With r2SCAN meta-GGA, we obtain for BiTiSbO6 in P312 an rms atomic displacement of bismuth per Cartesian direction at 298 K of 0.089 Å, an rms atomic displacement of titanium per Cartesian direction at 298 K of 0.077 Å, an rms atomic displacement of antimony per Cartesian direction at 298 K of 0.064 Å and an rms atomic displacement of oxygen per Cartesian direction at 298 K of 0.085 Å.

Calculations on Fe4O3F5 in Cmcm with r²SCAN+U yield an rms atomic displacement of iron per Cartesian direction at 298 K of 0.073 Å, an rms atomic displacement of oxygen per Cartesian direction at 298 K of 0.083 Å and an rms atomic displacement of fluorine per Cartesian direction at 298 K of 0.096 Å.

With r²SCAN+rVV10, we obtain for Sr2Ca2SbAsO in I4mm an rms atomic displacement of strontium per Cartesian direction at 298 K of 0.103 Å, an rms atomic displacement of calcium per Cartesian direction at 298 K of 0.091 Å, an rms atomic displacement of antimony per Cartesian direction at 298 K of 0.085 Å, an rms atomic displacement of arsenic per Cartesian direction at 298 K of 0.092 Å and an rms atomic displacement of oxygen per Cartesian direction at 298 K of 0.095 Å.

With r²SCAN+rVV10, we obtain for Ba2YAlS5 in Cmc21 an rms atomic displacement of barium per Cartesian direction at 298 K of 0.103 Å, an rms atomic displacement of yttrium per Cartesian direction at 298 K of 0.091 Å, an rms atomic displacement of aluminum per Cartesian direction at 298 K of 0.099 Å and an rms atomic displacement of sulfur per Cartesian direction at 298 K of 0.101 Å.

With r²SCAN+U, we obtain for Na4Mn2O5 in Fddd an rms atomic displacement of sodium per Cartesian direction at 298 K of 0.095 Å, an rms atomic displacement of manganese per Cartesian direction at 298 K of 0.065 Å and an rms atomic displacement of oxygen per Cartesian direction at 298 K of 0.081 Å.

Calculations on BaRhGe3 in I4mm with r2SCAN meta-GGA yield an rms atomic displacement of barium per Cartesian direction at 298 K of 0.085 Å, an rms atomic displacement of rhodium per Cartesian direction at 298 K of 0.076 Å and an rms atomic displacement of germanium per Cartesian direction at 298 K of 0.092 Å.

Calculations on PdSe2O5 in C2/c with r²SCAN+rVV10 yield an rms atomic displacement of palladium per Cartesian direction at 298 K of 0.101 Å, an rms atomic displacement of selenium per Cartesian direction at 298 K of 0.102 Å and an rms atomic displacement of oxygen per Cartesian direction at 298 K of 0.121 Å.

Calculations on ordered KI0.5Br0.5 in R-3m with r²SCAN+rVV10 yield an rms atomic displacement of potassium per Cartesian direction at 298 K of 0.172 Å, an rms atomic displacement of iodine per Cartesian direction at 298 K of 0.169 Å and an rms atomic displacement of bromine per Cartesian direction at 298 K of 0.168 Å.